We ran DFT-HSE06 on tetragonal zinc tin antimonide (I-42d, #122) (+0.75% biaxial strain in the (110) plane) and found that its calculated minimum direct energy gap is 0.381 eV, its E_strain is 1.132 meV/atom and its average in-plane normal stress (+ tensile, − compressive) is 0.759 GPa. When unstrained ZnSnSb2 (chalcopyrite, I-42d) is measured, the band gap is 0.4 eV (298 K). When orthorhombic ordered Ba0.25Ca0.75S (Cmmm, #65) (+4.5% shear strain between [001] and [100]) is calculated with AM05, the calculated minimum direct energy gap is 2.138 eV.